At the transition-state theory on HSE06-D3(BJ)//r2SCAN+rVV10 level, the reaction Si-H* + Hf(MeCp)2Me(OMe) → Si-OMe* + HfH(MeCp)2Me (Hf(MeCp)2Me(OMe) = methoxo(methyl)bis(methylcyclopentadienyl)hafnium) on α-cristobalite SiO2(101) with 4.9 Si-H per nm² (1.63 nm² cell, gas at 10 Pa) (remark: not checked against measurements) shows a log10 of the desorption rate constant of the gaseous product in s⁻¹ at 250 °C of 12.9.